Computed values

Q: What does r²SCAN on HSE06 geometries give for an aluminum–aluminum defect pair (Al_Hf–Al_Zr) in HfZrO4 (Pc) (polar orthorhombic phase, Hf and Zr in alternate (001) planes, charge -1, spin 1/2, about C1 symmetry) (remark: this charge is never the stable one)?
A: The spin population summed over all Al atoms is -0.01 electrons, the spin population summed over all Hf atoms is -0.01 electrons, the spin population summed over all O atoms is 1.03 electrons and the spin population summed over all Zr atoms is -0.01 electrons.

Task: estimate the DFT-PBEsol result for the band of the symmetric Si-C stretch of CH3 bonded to Si (mixed with the symmetric Si-O stretch of O bonded to two Si; one mode per cell) at the reacting site before the step O-SiMe3* + InMe3 → O-InMe2* + SiMe4 (earlier: SiMe3(NMe2) binds at O-H and loses NMe2 as HNMe2) on (101)-oriented alpha-cristobalite SiO2 with 4.9 Q3 Si-OH surface sites per nm² (1.6 nm² cell) (remark: not checked against measurements; less sure, as it couples to atoms that were held).
Answer: integrated IR absorption intensity per cell, polarised along the surface normal 4.9 km/mol

Q: What does r²SCAN molecular dynamics give for one impact of a neutral 50 eV Ar atom on rearranged a-Si3N4 slab with NH2 and NH species (incident at 75° from the normal, on a line that passes 0.93 Å from H 0.8 Å below the top and 1.55 Å from N 1.4 Å below the top, slab at 0 K, depths below the host's highest atom, negative above it) (remark: one trajectory, not a mean; a learned potential made the glass)?
A: The instantaneous depth of the bombarding particle 0.8 fs into the trajectory is -0.89 Å, the instantaneous depth of the bombarding particle 5 fs into the trajectory is -0.72 Å, the instantaneous depth of the bombarding particle 9.2 fs into the trajectory is -0.55 Å, the instantaneous depth of the bombarding particle 13.4 fs into the trajectory is -0.39 Å, the instantaneous depth of the bombarding particle 17.8 fs into the trajectory is -0.25 Å and the instantaneous depth of the bombarding particle 18.6 fs into the trajectory is -0.23 Å.

Task: estimate the PBEsol on HSE06 geometries result for an yttrium–zirconium defect pair (Y_Hf–Zr_Hf) in ferroelectric orthorhombic HfO2 (charge +1, spin 1, about C1 symmetry, nucleus: Hf with 7 O at 2.02 to 2.18 Å, 2.18 Å from the atom with the most spin) (remark: the electron may be partly the host's own; the isotropic part lacks core polarization).
Answer: isotropic component of the ¹⁷⁷Hf hyperfine tensor -11.0 MHz and ¹⁷⁷Hf anisotropic hyperfine parameter b (A∥ = a + 2b) -0.22 MHz

Task: estimate the DFT-r2SCAN result for an O atom (bonded to 2 In and 1 Zn; 3.72 Å from the defect) at interstitial H (charge -1; as a hydroxyl; nearest metals Zn at 2.5 Å, Zn at 2.6 Å, Zn at 2.6 Å, In at 2.7 Å and In at 2.8 Å) in amorphous ternary oxide containing indium and zinc in a mole ratio of 2 to 1 (remark: not checked against measurements; a learned potential made the glass; it may ionize in a larger cell; metals trap two of the electrons, and in HSE06 such forms are almost never as stable as charge +1; without the cell's charged background, about 0.2 eV higher per unit of positive charge; with the core hole its sign may differ).
Answer: O 1s binding energy shift without final-state effects, relative to the O average in the defect-free film -0.35 eV and O 1s binding energy shift in the initial-state approximation, relative to the same atom without the defect -0.04 eV

Task: estimate the DFT-r2SCAN result for an O atom (bonded to 1 Ga and 3 Zn; 3.43 Å from the defect) at an O vacancy with one H 2.4 Å away (charge -1; as H on metal; the missing O was bonded to 1 Ga and 3 Zn; the metals nearest to the vacant site are Zn at 1.6 Å, Ga at 1.8 Å, Zn at 2.0 Å, Zn at 2.5 Å and Zn at 3.5 Å) in amorphous ternary oxide containing gallium and zinc in a mole ratio of 1 to 2 (remark: such values missed their lab check; a learned potential made the glass; metals trap two of the electrons, and in HSE06 such forms are almost never as stable as charge +1).
Answer: ¹⁷O quadrupole coupling constant (C_Q) -3.30 MHz and quadrupole asymmetry parameter η 0.63

Q: What does r²SCAN+rVV10 give for the reaction HF(g) → HF(surface, split or whole) on surface formed by adsorbing HF on bare rutile SnO2(110) at an areal density of 4.7 nm⁻² (1.29 nm² cell) (remark: not checked against measurements; sensitive to the slab's thickness)?
A: The average ΔE of reaction over the coverage range from zero to the present coverage is -2.12 eV and the mean reaction energy between 3.1 nm⁻² and this coverage is -1.94 eV.

Q: What does optB86b-vdW give for antiparallel BL CdCl2 in the AbC AcB → AbC BaC sliding transition (sites lettered from the bottom, anions in capitals) (remark: the same calculation in r2SCAN+rVV10 missed its lab check)?
A: The shear domain wall thickness in the FK model is 2.68 nm.